Calculated properties

crystal	symmetry	system	theory	result
FeB	#187	-	DFT (PBEsol)	density of states N(E) averaged over approximately E$_{F}$ ± 0.2 eV 0.435 states/eV per atom; mean Fermi velocity ⟨v$_{F}$⟩ 3.657 10⁵ m/s
URh2Si2	Fmmm	+2.25% biaxial strain in the (110) plane	hybrid DFT (HSE06)	calculated E$_{gap}$ 0.00 eV
LaAgPb2Al	I-4m2	-	DFT (PBEsol)	density of states N(E) averaged over approximately E$_{F}$ ± 0.2 eV 0.383 states/eV per atom
γ′-Ni$_{3}$Al	-	+2% isotropic strain within the (001) plane	EAM (force field)	atomic volume 11.0 A^3/atom